DFT results

| Crystal | System | Functional | Remark | Segregation energy from the same sort of site in bulk NiAl (negative if bound) (most stable site) [eV] |
|---|---|---|---|---|
| symmetric Σ5 [001] tilt grain boundary on the (310) plane of CsCl-type NiAl containing W in place of Ni | 1.29 solute atoms per nm² | GGA-PBEsol | not checked against measurements | -1.34 |